At the r2SCAN meta-GGA level, Sr3Pt2Ge4 (C2/m, #12) shows an E_form of -0.87 eV atom⁻¹.
At the r2SCAN meta-GGA level, La6Rh4Pd (I-42m, #121) shows an E_form of -0.68 eV atom⁻¹.
According to r2SCAN meta-GGA, BiNiTe (Pmn21) has an E_form of -0.16 eV atom⁻¹.
At the r2SCAN+U level, FeGeF4 (Pmn21) shows an E_form of -2.26 eV atom⁻¹.
At the r2SCAN+U level, orthorhombic CuTa2O6 (Pmmm, #47) shows an E_form of -2.67 eV atom⁻¹.
According to r2SCAN+rVV10, C26H30Cl2F2N4O2Pd (P-1, #2) has an E_form of -0.25 eV atom⁻¹.
According to r2SCAN+U, K2Cu3RhF12 (P-1, #2) has an E_form of -2.16 eV atom⁻¹.
At the r2SCAN meta-GGA level, Sc4PdAg2Ga (R-3m) shows an E_form of -0.54 eV atom⁻¹.
At the r2SCAN+rVV10 level, NaLiHfTe3 (P21/m) shows an E_form of -1.05 eV atom⁻¹.
According to r2SCAN+rVV10, C14H14Sn (P-1, #2) has an E_form of 0.02 eV atom⁻¹.
At the r2SCAN meta-GGA level, Sc5Mg2Rh2Ag (P4/mbm, #127) shows an E_form of -0.46 eV atom⁻¹.
At the r2SCAN meta-GGA level, La3Pt8Al (R3m, #160) shows an E_form of -1.03 eV atom⁻¹.
At the r2SCAN meta-GGA level, La2Pt4ZnSn3 (P-4m2, #115) shows an E_form of -0.95 eV atom⁻¹.
At the r2SCAN meta-GGA level, BaRu(BO3)2 (R-3c, #167) shows an E_form of -2.32 eV atom⁻¹.
At the r2SCAN meta-GGA level, TiCr2Pt9 (P4/mmm) shows an E_form of -0.54 eV atom⁻¹.
According to r2SCAN meta-GGA, Ni12AlSb3 (P4/mmm, #123) has an E_form of -0.18 eV atom⁻¹.